Computed values

Rb2Tl2S3 (space group C2/m) | r²SCAN+rVV10 | E above hull 92 meV atom⁻¹ | cohesive energy per atom 2.99 eV atom⁻¹ | ρ 4.69 g/cm³ | formation energy with SOC -0.741 eV atom⁻¹